DFT results

formula	space group	system	method	remark	result
benzotriazole adsorbed on Si(100)-(2×1), with one H on each dimer atom	-	molecularly adsorbed at 0.85 per nm²	ωB97M-V//r2SCAN+rVV10	not checked against measurements	adsorption energy (negative if bound) -0.49 eV
Cl⁻ formation from gaseous TiCl₃(NH₂) by electron-induced ion-pair dissociation, leaving TiCl₂(NH₂)⁺	-	-	ωB97M-V//ωB97X-D3(BJ)	not checked against measurements	thermochemical threshold energy at 0 K 8.47 eV
amorphous Si3N4 with 4.3 NH2 and 4.3 NH per nm²	-	reaction C5H9O2* + H2O → tBuCOOH + OH* at a full inhibitor layer of pivalic acid (bound by tBuCOOH + NH2* → C5H9O2* + NH3; 3.4 per nm²), 1.16 nm² cell, gas at 10 Pa	transition-state theory on optB88-vdW//r2SCAN+rVV10	r2SCAN+rVV10 missed its lab check on layers' densities and losses; a higher saddle may lie on the way; its edge-sharing tetrahedra may be unusually reactive; one patch of a glass that a learned potential made; the slab has a lower form	Arrhenius activation energy of the reaction from the adsorbed state (250 °C) 0.95 eV; log10 of the rate constant of the reaction from the adsorbed state in s⁻¹ (250 °C) 2.1; log10 of the reverse rate constant in s⁻¹ (250 °C) -3.4; log10 of the reaction probability per collision (250 °C) -11.2
the aqueous cleavage of the Si-N bond of Si(NH2)3-NHSiH3 (a cluster model of silicon nitride) by two HF	-	3 further explicit waters, etchant at 1 mol/L, its parts already together, associative path	ωB97M-V/SMD//B3LYP-D4	this method missed its lab check	Gibbs energy of the third intermediate relative to the separated reactants (adduct, 25 °C) -99.2 kJ/mol; Gibbs energy of the fourth intermediate relative to the separated reactants (adduct, 25 °C) -57.3 kJ/mol; Gibbs energy of the fifth transition state relative to the separated reactants (H transfer, 25 °C) -52.5 kJ/mol; Gibbs energy of the fifth intermediate relative to the separated reactants (adduct, 25 °C) -61.4 kJ/mol; Gibbs energy of the sixth transition state relative to the separated reactants (Si-N breaks, 25 °C) -54.8 kJ/mol; Gibbs energy of the product complex relative to the separated reactants (25 °C) -103.6 kJ/mol
amorphous gallium-zinc oxide (2:1 Ga:Zn)	-	O atom (bonded to 2 Ga and 1 Zn; 2.81 Å from the defect) at an O vacancy holding one H (charge -1; as H on metal; the missing O was bonded to 3 Ga; nearest metals Ga at 1.8 Å, Ga at 2.4 Å, Ga at 2.5 Å, Ga at 2.6 Å and Zn at 3.0 Å)	LAK on r2SCAN geometries	such values missed their lab check; a learned potential made the glass; metals trap two of the electrons, and in HSE06 such forms are almost never as stable as charge +1	quadrupole coupling C_Q of ¹⁷O 4.98 MHz
the reaction OH* → H* + O* on Si-terminated NiSi2(111)	-	-	optB88-vdW//rev-vdW-DF2	not checked against measurements	reaction energy (each species adsorbed separately) 0.68 eV
gaseous Fe(iPr-amd)	-	name: (N,N'-diisopropylacetamidinato)iron	B2GP-PLYP-D3(BJ)//ωB97X-D3(BJ)	the quartet is spin-contaminated, so the true gap may differ much; a ground state's spin is unsure	electronic energy of the quartet relative to the sextet 0.49 eV
the gas-phase protolysis WCl5 + HN(CH3)2 → W(N(CH3)2)Cl4 + HCl	-	-	ωB97X-D3(BJ)	-	activation entropy at 298 K and 1 bar (from separated reactants, doublet path) -171.5 J/(mol K); zero-point contribution to the activation enthalpy (from separated reactants, doublet path) -8.5 kJ/mol
NO adsorbed on Si-terminated Mo5Si3(110)	-	-	optB88-vdW//rev-vdW-DF2	the same calculation in rev-vdW-DF2 missed its lab check	adsorption energy (negative if bound) -2.83 eV; formation energy (against NH3(g), H2O(g) and H2(g)) 1.27 eV
amorphous indium-gallium oxide (1:2 In:Ga)	-	O atom (bonded to 2 In and 2 Ga at 2.07 to 2.23 Å), pristine, quenched model 2	HSE06 on r2SCAN geometries	such values missed their lab check; a learned potential made the glass; the sign means little, as η is near 1	quadrupole coupling C_Q of ¹⁷O -1.99 MHz
clean (111) facet of Cu	-	reaction HfCp(NMe2)3 → C11H22HfN3* + H* (by C-H scission; HfCp(NMe2)3 = (cyclopentadienyl)tris(dimethylamido)hafnium) at a full inhibitor layer of 1-octanethiol (bound by OctSH → C8H17S* + ½ H2; 6.1 per nm²), less one molecule per cell,, at a gas pressure of 10 Pa, in a 1.48 nm² simulation cell	transition-state theory on rev-vdW-DF2//r2SCAN+rVV10	not checked against measurements; a lower path may exist; a surface atom is drawn up, over an unknown barrier; from a constrained structure, not a true saddle; the final products' energy is unknown; with estimated vibrations	log10 of the net rate per site in s⁻¹, ignoring competing reactions (150 °C) -66.3; log10 of the net rate per site in s⁻¹, ignoring competing reactions (250 °C) -54.1; log10 of the net rate per site in s⁻¹, ignoring competing reactions (350 °C) -45.8
rutile SnO2	P42/mnm	Al on Sn's site next to Nb on Sn's site, charge 0, atom: Al with 6 O at 1.91 to 2.09 Å, part of the defect	r2SCAN meta-GGA	-	Bader charge of Al (ground state) 2.53 e
gaseous Ir(hfac)(C2H4)2	-	name: bis(ethylene)(hexafluoroacetylacetonato)iridium	ωB97M-V//ωB97X-D3(BJ)	-	C 2p share of the extra electron's orbital in the relaxed anion 61 %; O 2p share of the extra electron's orbital in the relaxed anion 29 %; F 2p share of the extra electron's orbital in the relaxed anion 4 %; share of the extra electron's orbital in the relaxed anion that lies outside the free atoms' occupied shells 4 %; root-mean-square radius of the extra electron's orbital in the relaxed anion 2.0 Å
gas-phase reaction Hf(CH3O)3Cp + cyclo[NHSiH2NHSiH2] → Hf(cyclo[NSiH2NHSiH2])(CH3O)3 + CpH	-	second reactant: a molecular model of a silazane ring of two Si; surface modeled: silicon nitride	transition-state theory with Eckart tunneling on ωB97M-V//ωB97X-D3(BJ)	not checked against measurements; a structure keeps a stray imaginary mode	log10 of the reaction probability per collision (100 °C, high-pressure limit) -19.6; log10 of the reaction probability per collision (200 °C, high-pressure limit) -16.8; log10 of the reaction probability per collision (300 °C, high-pressure limit) -15.0; log10 of the reaction probability per collision (400 °C, high-pressure limit) -13.7
wurtzite AlN	-	Pt_Al center, charge state -3, off-center Pt, free-carrier scattering neglected, defect concentration 1×10²⁰ cm⁻³, 300 K, RTA	r2SCAN + T-matrix and Boltzmann transport	this method missed its lab check on dopants that give free carriers; the defect's scattering is probably a little low	phonon frequency (below which 50% of the heat is carried) 6.2 THz; phonon mean free path (below which 50% of the heat is carried) 39 nm
cubic AlAs	-	Hᵢ center, charge-state-specific ground-state geometry	HSE06 hybrid DFT	not checked against measurements	relaxation volume (charge -1, Fermi level at the valence band top) 0.2 Å³; relaxation volume (charge -1, Fermi level at the conduction band bottom) 3.5 Å³; slope of the formation energy with tensile biaxial strain in the (001) plane (charge -1, Fermi level at the valence band top, minimum over orientations) -7 meV/%; slope of the formation energy with tensile biaxial strain in the (001) plane (charge -1, Fermi level at the valence band top, maximum over orientations) 12 meV/%; slope of the formation energy with tensile strain under uniaxial stress along [110] (charge -1, Fermi level at the valence band top, minimum over orientations) -14 meV/%; slope of the formation energy with tensile strain under uniaxial stress along [110] (charge -1, Fermi level at the valence band top, maximum over orientations) 25 meV/%
Ta	Im-3m	Ta vacancy	RPBE + defect scattering theory	-	residual resistivity in the dilute limit 6.47 μΩ cm per at.%
O at the asymmetric 33.6° grain boundary (-2 -13 5)/(-3 -3 2) (Σ33) in bcc Mo	-	lowest-lying configuration found, 1.43 solute atoms nm⁻²	DFT (PBEsol)	not checked against measurements	segregation energy from its most stable site in bulk Mo (negative if bound) (mean per solute atom) -2.61 eV
amorphous indium-gallium oxide (2:1 In:Ga)	-	In atom (with a share of the trapped electrons; neighbours O at 2.17, 2.19, 2.22 and 2.29 Å; nearest metal In at 2.97 Å; 3.59 Å from the defect) at interstitial H (charge -1; as a hydroxyl; nearest metals In at 2.4 Å, In at 2.6 Å, In at 2.7 Å, In at 2.8 Å and Ga at 3.1 Å)	r2SCAN meta-GGA	a learned potential made the glass; metals trap two of the electrons, and in HSE06 such forms are almost never as stable as charge +1	gain of s electrons in the atom's sphere (relative to the same atom without the defect) 0.13
thiophene adsorbed on bare θ-TaN(0001), ending in Ta	-	coverage 1.12 per nm², intact	rev-vdW-DF2	the same calculation in r2SCAN+rVV10 missed its lab check; the surface is metastable, as it has a lower form; at best metastable, as a reacted form is lower in r2SCAN+rVV10	adsorption energy (negative if bound) -3.47 eV
wurtzite GaN	P63mc	Si on Ga's site next to a vacancy of Ga, charge +1, spin 3/2, about C1 symmetry, nucleus: Ga with 4 N at 1.93 to 1.94 Å, 3.89 Å from the atom with the most spin, mean of 2 alike	PBEsol on HSE06 geometries	a state with opposed spins is lower; the ground state is unsure; the isotropic part lacks core polarization	isotropic ⁶⁹Ga hyperfine coupling a -30.5 MHz; axial ⁶⁹Ga hyperfine coupling b (A∥ = a + 2b) -0.68 MHz
ferroelectric TaLiO₃	-	Sn_Ta center	r2SCAN meta-GGA	-	unpaired electrons (charge +3) 0.0; unpaired electrons (charge 0) 1; unpaired electrons (charge -1) 0.0
ZnGaInO₄	P2/m, No. 10	Sn_In-v_In, Ga and Zn ordered in rows, charge -2, on the In site with 6 O at 2.15 to 2.21 Å and the In site with 6 O at 2.17 to 2.23 Å, atom: O with 1 Zn at 1.92 Å, 1 Sn at 1.99 Å and 1 In at 2.11 Å, 2.0 Å from the defect	r2SCAN ΔSCF	such values missed their lab check	core-level O 1s binding-energy shift (relative to the same site in the perfect crystal) -0.93 eV; core-level O 1s binding-energy shift (relative to the mean over O's sites in the perfect crystal) -1.16 eV; initial-state part of the O 1s shift (relative to the same site in the perfect crystal) -1.11 eV; final-state (screening) part of the O 1s shift (relative to the same site in the perfect crystal) 0.18 eV
Al(111) with 0.9 H/nm² on the terrace	-	etch step *AlH + *H → AlH2(g) (the Al is an adatom, and takes H from the terrace), 1.10 nm² slab cell	transition-state theory on RPBE//r2SCAN+rVV10	not checked against measurements; the products lie above the transition state; the saddle may be that of another motion	log10 of the rate constant of crossing the barrier in s⁻¹ (from the start of the path, 25 °C) 11.8